First-principles data

* YSiBr5 (No. 11): r2SCAN G-modulus 3 GPa, Young modulus 8 GPa
* CuGaCl4 (P-42c): r2SCAN+D4 bulk elastic modulus 17 GPa
* Sr3Ta2O8 (110) surface (No. 15): r2SCAN E_vac − E_VBM 4.70 eV
* boron trioxide-I (10-10) surface: r2SCAN surface formation energy 0.63 J/m² [lab value: B2O3 (phase not stated): mean surface energy = 0.096 J/m² (solid)]